freestanding (110)-oriented tetragonal ZrO2 (P42/nmc) thin film with a thickness of 6 cation layers, indexed on a 3.6 × 3.6 × 5.2 Å cell, at +1.5% biaxial strain, bare, held to its symmetry
functional: r2SCAN+rVV10
remark: this method missed its lab check; keeps its phase only while its symmetry is held
surface relaxation of the metal-layer spacing d_1,2 compared with the bulk crystal (first layer outermost, mean of both surfaces): 2.2 %
surface relaxation of the metal-layer spacing d_2,3 compared with the bulk crystal (first layer outermost, mean of both surfaces): 1.2 %
surface relaxation of the metal-layer spacing d_3,4 compared with the bulk crystal (first layer outermost, mean of both surfaces): 0.8 %

a free-standing (010) film of 5 cation layers cut from polar orthorhombic (Pmn21) HfO2, indexed on a 3.4 × 5.1 × 3.8 Å cell, bare
functional: r2SCAN+rVV10
remark: this method missed its lab check
relative change in interlayer spacing from the bulk value for cation layers 1 and 2 (layer 1 at the face with the higher vacuum level): 1.1 %
relative change in interlayer spacing from the bulk value for cation layers 2 and 3 (layer 1 at the face with the higher vacuum level): 0.3 %
relative change in interlayer spacing from the bulk value for cation layers 3 and 4 (layer 1 at the face with the higher vacuum level): 0.3 %
relative change in interlayer spacing from the bulk value for cation layers 4 and 5 (layer 1 at the face with the higher vacuum level): 5.7 %